When the elementary step CHCHCHC* + * → CCHCHC* + H* on Rh(100) is calculated with rev-vdW-DF2 (remark: not checked against measurements), the reaction energy at infinite separation of the adsorbed species is -0.41 eV.
When the etch step (*Br)2(*O)2(*OH)3YBr → the surface without it + YBr3(g) (YBr3 leaving; once the site has reacted with 3 HBr) on (111)-oriented bixbyite Y2O3 with a clean surface (lateral cell area of 1.94 nm²) is calculated with HSE06-D3(BJ)//r2SCAN+rVV10 (remark: not checked against measurements), the energy of reaction with the products at infinite separation is 6.20 eV.
We ran r2SCAN+rVV10 on the reaction GaCl2* → GaCl* + Cl* (decomposition of an adsorbed fragment; the group's Cl moves to a surface Al atom that is three or more bonds from its site, and its Ga atom bonds to a surface N atom that is two bonds from its site) at two bonded surface atoms (Al-H and N-GaCl2) on otherwise adsorbate-free AlN(10-10) (periodic cell with a 1.23 nm² cross section) (remark: not checked against measurements; the initial surface has a lower form; the surface rearranged as it relaxed) and found that its E_rxn is -0.55 eV.
When the reaction Ta(CH3O)4(NH2)* → Ta(CH3O)3(NH2)* + CH3O* on N-terminated ε-TaN(10-11) is calculated with optB88-vdW//rev-vdW-DF2 (remark: this method puts whole depositions too far uphill; a bond is so stretched that an adsorbate may be little more than its pieces), the reaction energy at infinite separation of the adsorbed species is -1.33 eV.
We ran RPBE//rev-vdW-DF2 on *MoF5 + *H → *MoF4 + *HF over Mo/N-terminated β-phase Mo2N(001) (remark: this method puts whole depositions too far uphill) and found that its reaction energy at infinite separation of the adsorbed species is 1.07 eV.
When the reaction SH* → S* + H* (decomposition of an adsorbed fragment; the group's H moves to a surface As atom that is bonded to its site) at two bonded surface atoms (Ga-SH and As-H) on otherwise adsorbate-free GaAs(110) surface (1.35 nm² slab cell) is calculated with r2SCAN+rVV10 (remark: not checked against measurements), the Δ_rE is 1.25 eV and the reaction energy to the product, at the best site found is 0.78 eV.
When the elementary step CF3C(O)O* + * → CF2C(O)O* + F* on Ir(100) is calculated with RPBE//rev-vdW-DF2 (remark: not checked against measurements), the reaction energy at infinite separation of the adsorbed species is 0.62 eV.
When the reaction O-H* + HfCp(NMe2)3 → O-Hf(C5H5)(NMe2)2* + HNMe2 (first ligand exchange) on hydroxylated hexagonal La2O3(0001), with 10.0 OH per nm² (1.20 nm² cell) is calculated with rev-vdW-DF2//r2SCAN+rVV10 (remark: not checked against measurements), the energy of the separated products relative to the separated reactants is -1.46 eV, the E(separated products) − E(separated reactants) at the best site found is -1.70 eV, the energy of reaction with all products still adsorbed, relative to the isolated reactants is -1.66 eV and the desorption energy of the gas-phase product is 0.20 eV.
When the reaction Cu(CH3CH(CH2)CH3)* → Cu(CH3C(CH2)CH3)* + H* on Al/Cu-terminated η2-CuAl(001) (axes b < c < a) is calculated with optB88-vdW//rev-vdW-DF2 (remark: this method puts whole depositions too far uphill), the reaction energy at infinite separation of the adsorbed species is 0.31 eV.
We ran RPBE//rev-vdW-DF2 on the reaction Al(C2H5)Cl* → AlCl* + C2H5* on Al/Ru-terminated RuAl(110) (remark: this method puts whole depositions too far uphill) and found that its reaction energy at infinite separation of the adsorbed species is -0.15 eV.
When the surface step Al(CH3)3(ads) → Al(CH3)2(ads) + CH3(ads) on Al/Ni-terminated NiAl(110) with a preadsorbed CH3 coverage of 5.3 nm⁻² (simulation cell of 0.94 nm² in the surface plane) is calculated with RPBE//rev-vdW-DF2 (remark: this method puts whole depositions too far uphill), the reaction energy at infinite separation of the adsorbed species is -0.29 eV.
When the surface reaction cyclo[CH(SiCl)CHCHCHCH]* → cyclo[CH(Si)CHCHCHCH]* + Cl* over the Si-terminated (110) plane of Mo5Si3 is calculated with r2SCAN+rVV10//rev-vdW-DF2 (remark: not checked against measurements), the reaction energy at infinite separation of the adsorbed species is -0.25 eV.
When Si2H6(ads) → SiH3SiH2(ads) + H(ads) on Ru(10-15) at a Si precoverage of 5.9 nm⁻² (simulation cell of 1.35 nm² in the surface plane) is calculated with optB88-vdW//rev-vdW-DF2 (remark: not checked against measurements; an adsorbate has partly split; an adsorbed state may be short-lived; it may split as it lands), the reaction energy at infinite separation of the adsorbed species is -0.95 eV.
We ran rev-vdW-DF2 on the reaction CCHCHO* + O* → CCHCO* + OH* on the Pt(111) surface (remark: not checked against measurements) and found that its reaction energy at infinite separation of the adsorbed species is -0.32 eV.
When cyclo[CH2CH2CH2CH2CH2](ads) → cyclo[CH2CH2CH2CH2CH](ads) + H(ads) over Al/Cu-terminated θ-CuAl2(101) is calculated with optB88-vdW//rev-vdW-DF2 (remark: not checked against measurements), the reaction energy at infinite separation of the adsorbed species is 0.23 eV.
When the HfSi(210) surface step from SiH4* + F* to SiH3* + HF* (reaction on the Si-terminated slab, bulk cell b < c < a) is calculated with r2SCAN+rVV10//rev-vdW-DF2 (remark: not checked against measurements), the reaction energy at infinite separation of the adsorbed species is 1.32 eV.
When the elementary step *CH2C → *CHC + *H on the Ni/Si-terminated (010) facet of NiSi in the cell setting with b < a < c is calculated with rev-vdW-DF2 (remark: not checked against measurements), the reaction energy at infinite separation of the adsorbed species is 0.66 eV.
When the etch step (*Ge)(*GeH)2GeCl + Cl(g) → (*GeH)2GeCl2 + *Ge• (Cl• breaking the Ge-Ge back bond) on Ge(110), with one H on each top Ge atom (1.36 nm² cell) is calculated with HSE06-D3(BJ)//r2SCAN+rVV10 with a ωB97M-V cluster correction (remark: not checked against measurements; without the halogen atom's spin-orbit coupling), the energy change from the separated reactants to the product is -1.60 eV.
We ran r2SCAN on r2SCAN+rVV10 geometries on the reaction Al-N + HCl → Al-Cl + H-N of one molecule with one Al-N bond in Al3O3N in the amorphous state (minimum over the sampled bonds of this type) (remark: the same calculation in r2SCAN+rVV10 missed its lab check on reaction energies; a learned potential made the glass; the search is unsure in glasses with a metal; includes a lasting rearrangement of the glass) and found that its reaction energy ΔE referenced to the isolated molecule and the bare glass, negative if favorable is 0.23 eV.
We ran RPBE//r2SCAN+rVV10 on the etch step (*N)2Si(OH)2 + H2O(g) + H2O(g) → (*N)Si(OH)3 + *NH + H2O(g) (H2O breaking the Si-N back bond, with a second H2O as the proton's relay; once the site has reacted with 1 H2O) on amorphous Si3N4 surface terminated with 4.3 NH2 and 4.3 NH per nm² (central Si with r(Si–O) = 1.63, 1.66 Å and r(Si–N) = 1.75, 1.79 Å before reaction, scissile bond 1.75 Å, A_cell = 1.16 nm²) (remark: not checked against measurements; its edge-sharing tetrahedra may be unusually reactive; one patch of a glass that a learned potential made; one site of one small amorphous model; the surface is metastable, as it has a lower form) and found that its energy of the separated products relative to the separated reactants is 1.11 eV and its reaction energy ΔE_r (free reactants to adsorbed products, desorption excluded) is 1.07 eV.
When the reaction CH3* + H* → CH4(g) (recombinative desorption) at two bonded surface atoms (Ga-CH3 and N-H) on otherwise adsorbate-free Al0.5Ga0.5N(10-10) surface (1.27 nm² slab cell) is calculated with r2SCAN+rVV10 (remark: not checked against measurements; one random arrangement of the alloy), the overall reaction energy, products separated is 1.63 eV, the reaction energy with products still adsorbed is 1.35 eV and the desorption energy of the gaseous product is 0.28 eV.
When CH3CN* dissociation to CH2CN* and H* on the Al/Co-terminated CoAl(110) surface at a preadsorbed Al coverage of 14.3 nm⁻² (simulation cell of 0.91 nm² in the surface plane) is calculated with optB88-vdW//rev-vdW-DF2 (remark: not checked against measurements), the reaction energy at infinite separation of the adsorbed species is -0.41 eV.
We ran r2SCAN+rVV10 on the reaction C=C + HCl → C(Cl)-CH of one molecule with one C=C bond in hydrogenated amorphous carbon with 36 atomic percent hydrogen (simulated as C96H54) (at one 1.34 Å bond picked for a low transition state, with the attacked C bonded to 3 C, and the double bond's other C to 1 H and 2 C at angles of 110° and 126° to the bond) (remark: this method missed its lab check on reaction energies; the glass is a bond-switching model) and found that its reaction energy ΔE referenced to the isolated molecule and the bare glass, negative if favorable is -0.59 eV.
When the etch step *GeF2 + *O + HF(g) + HF(g) → *GeF2-F + *O-H + HF(g) (HF splitting its H-F bond over GeF2 and O, with a second HF as the proton's relay) on rutile GeO2(110) fluorinated to 5.6 terminal F and 5.6 bridging F per nm² (site Ge initially bonded to O at 1.84, 1.84, 1.86, 1.86 Å and F at 1.92, 1.92 Å, 1.07 nm² cell) is calculated with r2SCAN+rVV10 (remark: not checked against measurements; other bonds change too; sensitive to the slab's thickness; the product isn't quite the equation's), the energy of the separated products relative to the separated reactants is 1.29 eV, the reaction energy ΔE_r (free reactants to adsorbed products, desorption excluded) is 0.87 eV and the desorption energy of the gas-phase product is 0.42 eV.